crystal & space group & case & observed & method & result \\
\hline
GaInO$_{3}$ & R32 & (11$\bar{2}$0) biaxial strain, ε = -1% & - & DFT (PBE) & unit-cell parameter a 5.317 Å; c 13.98 Å; density ρ 6.707 g/cm^3; mean nearest-neighbor separation 2.044 Å; shortest Ga–neighbor distance in the first coordination shell 1.987 Å; longest Ga–neighbour distance in the first coordination sphere 2.102 Å \\
AlBN$_{2}$ & Cm & (100) biaxial strain, ε = +1.6% & - & DFT (PBEsol) & unit-cell parameter a 5.625 Å; b lattice parameter 2.757 Å; c 4.908 Å; density ρ 2.984 g/cm^3; mean nearest-neighbor separation 1.598 Å; shortest B–neighbor distance in the first coordination shell 1.503 Å \\
SnHf$_{2}$Pb$_{3}$O$_{9}$ & P3m1 & - & - & DFT (PBEsol) & unit-cell parameter a 5.800 Å; c 7.203 Å; density ρ 9.824 g/cm^3; mean nearest-neighbor separation 2.115 Å \\
Ta$_{2}$Si & I4/mcm & (001) biaxial strain, ε = +0.5% & unstrained Ta2Si (C16, I4/mcm): density = 13.5 g/cm³; unstrained Ta2Si (tetragonal, I4/mcm): a = 6.157 Å & DFT (PBEsol) & unit-cell parameter a 6.174 Å; c 5.024 Å; density ρ 13.53 g/cm^3; mean nearest-neighbor separation 2.591 Å; shortest Si–neighbor distance in the first coordination shell 2.512 Å; longest Si–neighbour distance in the first coordination sphere 2.630 Å \\
trirutile-type Ta$_{2}$MgO$_{6}$ & - & +0.8% uniaxial deformation along [001] & unstrained Ta2MgO6 (trirutile, P42/mnm): a = 4.713, c = 9.187 Å & DFT (PBEsol) & unit-cell parameter a 4.717 Å; c 9.254 Å; density ρ 7.776 g/cm^3; mean nearest-neighbor separation 1.994 Å; shortest Mg–neighbor distance in the first coordination shell 2.069 Å; longest Mg–neighbour distance in the first coordination sphere 2.116 Å \\
B$_{6}$N$_{5}$P & R32 & external pressure of 4 GPa & - & rev-vdW-DF2 & unit-cell parameter a 4.554 Å; c 18.84 Å; density ρ 2.442 g/cm^3; mean nearest-neighbor separation 1.495 Å; shortest B–neighbor distance in the first coordination shell 1.419 Å; longest B–neighbour distance in the first coordination sphere 1.520 Å \\
Sr$_{2}$AsH & P4/mmm & (001) biaxial strain, ε = -3% & - & DFT (PBE) & unit-cell parameter a 4.943 Å; c 4.143 Å; density ρ 4.120 g/cm^3; mean nearest-neighbor separation 2.660 Å; shortest As–neighbor distance in the first coordination shell 3.225 Å; longest As–neighbour distance in the first coordination sphere 3.225 Å \\
Bi$_{3}$AgNa$_{2}$S$_{6}$ & C2/m & (001) biaxial strain, ε = +1% & - & DFT (PBE) & unit-cell parameter a 21.18 Å; b lattice parameter 4.094 Å; c 7.067 Å; density ρ 5.601 g/cm^3; mean nearest-neighbor separation 2.851 Å; shortest Na–neighbor distance in the first coordination shell 2.900 Å \\
V$_{3}$Ti$_{5}$Si$_{8}$ & Cmmm & +3% uniaxial deformation along [001] & - & DFT (r2SCAN) & unit-cell parameter a 8.314 Å; b lattice parameter 14.84 Å; c 3.602 Å; density ρ 4.609 g/cm^3; mean nearest-neighbor separation 2.563 Å; shortest Si–neighbor distance in the first coordination shell 2.539 Å \\
GeSc$_{2}$Se$_{2}$Te$_{2}$ & Imm2 & external pressure of 2 GPa & - & DFT (r2SCAN) & unit-cell parameter a 5.580 Å; b lattice parameter 5.724 Å; c 11.20 Å; density ρ 5.343 g/cm^3; mean nearest-neighbor separation 2.681 Å; average Sc-site bond length (6 nearest neighbors) 2.809 Å \\
TiZrHf$_{2}$S$_{8}$ & P2/m & - & - & PBE+D3(BJ) & unit-cell parameter a 8.379 Å; b lattice parameter 3.562 Å; c 8.411 Å; density ρ 4.993 g/cm^3; mean nearest-neighbor separation 2.493 Å; β angle of the conventional unit cell 94.34 deg \\
HgCd$_{5}$S$_{2}$Se$_{4}$ & P3m1 & (0001) biaxial strain, ε = +2.4% & - & DFT (PBE) & unit-cell parameter a 4.437 Å; c 20.80 Å; density ρ 5.352 g/cm^3; mean nearest-neighbor separation 2.652 Å; shortest Hg–neighbor distance in the first coordination shell 2.662 Å; longest Hg–neighbour distance in the first coordination sphere 2.726 Å \\
GeSiN$_{2}$O & Cm & - & - & DFT (PBE) & unit-cell parameter a 5.673 Å; b lattice parameter 9.166 Å; c 5.034 Å; density ρ 3.672 g/cm^3; mean nearest-neighbor separation 1.721 Å; β angle of the conventional unit cell 90.52 deg \\
NiMgH$_{2}$ & P4/mmm & - & - & DFT (PBEsol) & unit-cell parameter a 3.252 Å; c 3.152 Å; density ρ 4.235 g/cm^3; mean nearest-neighbor separation 1.786 Å; shortest Ni–neighbor distance in the first coordination shell 1.626 Å; longest Ni–neighbour distance in the first coordination sphere 1.626 Å \\
SnTiPb$_{2}$O$_{6}$ & P4mm & - & - & DFT (PBEsol) & unit-cell parameter a 3.993 Å; c 8.174 Å; density ρ 8.627 g/cm^3; mean nearest-neighbor separation 2.080 Å \\
HgZnSSe & R3m & +1% uniaxial deformation along [11$\bar{2}$0] & - & DFT (PBEsol) & unit-cell parameter a 4.068 Å; c 19.91 Å; density ρ 6.535 g/cm^3; mean nearest-neighbor separation 2.405 Å; shortest Zn–neighbor distance in the first coordination shell 2.308 Å; longest Zn–neighbour distance in the first coordination sphere 2.479 Å \\
Ti$_{2}$ZrHfN$_{4}$ & Pmmm & - & - & DFT (PBE) & unit-cell parameter a 3.136 Å; b lattice parameter 4.428 Å; c 6.278 Å; density ρ 8.029 g/cm^3; mean nearest-neighbor separation 2.199 Å; shortest N–neighbor distance in the first coordination shell 2.194 Å \\
ordered NbAs$_{0.5}$P$_{0.5}$ & Pc & +0.75% uniaxial deformation along [001] & - & DFT (PBEsol) & unit-cell parameter a 4.775 Å; b lattice parameter 4.772 Å; c 6.250 Å; density ρ 7.377 g/cm^3; mean nearest-neighbor separation 2.550 Å; shortest P–neighbor distance in the first coordination shell 2.544 Å \\
Ta$_{2}$SrLi$_{2}$S$_{7}$ & I4/mmm & external pressure of 8 GPa & - & DFT (PBE) & unit-cell parameter a 4.803 Å; c 18.82 Å; density ρ 5.263 g/cm^3; mean nearest-neighbor separation 2.439 Å; shortest Sr–neighbor distance in the first coordination shell 3.228 Å; longest Sr–neighbour distance in the first coordination sphere 3.396 Å \\
ordered W$_{0.75}$Mo$_{0.25}$B$_{2}$ & P3m1 & +0.8% uniaxial deformation along [0001] & - & DFT (PBE) & unit-cell parameter a 3.013 Å; c 14.16 Å; density ρ 10.95 g/cm^3; mean nearest-neighbor separation 1.941 Å; shortest W–neighbor distance in the first coordination shell 2.224 Å; longest W–neighbour distance in the first coordination sphere 2.388 Å \\
Ga5AlAsSb5 & Cm & - & - & DFT (PBE) & unit-cell parameter a 16.13 Å; b lattice parameter 4.334 Å; c 10.35 Å; density ρ 5.055 g/cm^3; mean nearest-neighbor separation 2.629 Å; β angle of the conventional unit cell 105.9 deg \\
Al$_{2}$Ru$_{3}$Gd$_{5}$ & I2$_{1}$3 & - & - & PBE+U & unit-cell parameter a 9.728 Å \\
Fe$_{2}$MgO$_{4}$ & Fd$\bar{3}$m & - & a = 8.383 Å (spinel, synthetic) & PBE+U & unit-cell parameter a 8.537 Å \\
Pt$_{2}$CsS$_{3}$ & R$\bar{3}$m & - & - & DFT (r2SCAN) & unit-cell parameter a 7.113 Å; c 21.38 Å; density ρ 6.588 g/cm^3; mean nearest-neighbor separation 2.557 Å \\